Within HSE06-D3(BJ)//r2SCAN+rVV10 with a ωB97M-V cluster correction, the etch step (*O)SiF3 + H2O(g) + H2O(g) → *OH + H2O(g) + SiF3(OH)(g) (H2O breaking the last Si-O back bond, with a second H2O as the proton's relay; once the site has reacted with 2 HF) on α-cristobalite SiO2(101) with 4.9 single silanols per nm² (1.63 nm² cell) (remark: not checked against measurements) is found to have a total adsorption energy of the two co-adsorbed reactants (negative for exothermic adsorption) of -1.43 eV, an E(separated products) − E(separated reactants) of 0.21 eV, a final-state energy relative to the separated reactants (products still adsorbed) of -0.93 eV and a desorption energy E_des of both gas-phase products of 1.14 eV.